First-principles data

Q: What does HSE06 give for Cl incorporated on the O sublattice neighboring C incorporated on the O sublattice (Cl_O–C_O) in sapphire (Al2O3) (charge 0, spin 1/2, about C1 symmetry, nucleus: Al with 5 O at 1.84 to 2.22 Å and 1 C at 1.97 Å, 1.97 Å from the atom with the most spin)?
A: The ²⁷Al quadrupolar coupling constant is -12.2 MHz, the electric field gradient asymmetry parameter is 0.17, the local spin population from Voronoi analysis is 0.020 electrons, the net s-electron spin within the atom's projector augmented-wave sphere is 0.003 electrons, the spin-up minus spin-down p occupation in the atom's PAW sphere is 0.005 electrons and the d-projected spin magnetization within the atom's PAW sphere is 0.004 electrons.

Task: estimate the r2SCAN on HSE06 geometries result for a N self-interstitial neighboring Ge incorporated on the Al sublattice (N_i–Ge_Al) in AlN (charge +1, spin 1/2, about Cs symmetry, nucleus: Al with 4 N at 1.84 to 1.88 Å, 2.54 Å from the atom with the most spin, mean of 2 alike).
Answer: ²⁷Al quadrupolar coupling constant 9.72 MHz and local spin population from Voronoi analysis 0.025 electrons